{"formula": "(112̄0) rhombohedral SrNiAl₂ surface", "sg": "R3m", "case": "d_slab = 8.4 Å", "xc": "HSE06", "remark": "doubtful: it includes the strain energy of another functional's geometry", "surface energy [J m-2]": 1.01}
{"formula": "monoclinic ordered ScAs₀.₅Sb₀.₅", "sg": "C2/m", "xc": "HSEsol+SOC", "V/N [Å3/atom]": 22.1}
{"formula": "orthorhombic Ti₂WMoSe₈", "sg": "Imm2", "case": "point defect Sb_Se (site 3 of 4), sublattice concentration 1/16", "xc": "r²SCAN+D3(BJ)", "energy of substitution [eV]": 2.16}
{"formula": "tetragonal Cs₅CuO₂Te", "sg": "P4/mmm", "case": "neutral point defect V_Cu, cell size N_atoms = 36", "xc": "r2SCAN", "average outward relaxation of the first-neighbor shell around the defect [Å]": 0.368, "largest displacement of a host atom [Å]": 0.368}
{"formula": "γ-CuTi-type TiAg", "case": "point defect Sb_Ti, sublattice concentration 1/16", "xc": "PBEsol", "DOS near EF (about ±0.4 eV) [states/eV per atom]": 0.619}
{"formula": "(100) monoclinic CuIrS₂ surface", "sg": "P2₁/m", "case": "d_slab = 11.8 Å", "xc": "HSE06", "theoretical VBM–CBM gap [eV]": 1.75}
{"formula": "monoclinic IrPtGe₂", "sg": "P2₁/m", "xc": "r2SCAN", "V/N [Å3/atom]": 16.0}
{"formula": "cubic MgIn₇", "sg": "Fm3̄m", "case": "neutral point defect V_In (next to 10 In and 2 Mg), cell size N_atoms = 32", "xc": "r2SCAN", "average outward relaxation of the first-neighbor shell around the defect [Å]": -0.081, "largest displacement of a host atom [Å]": 0.197}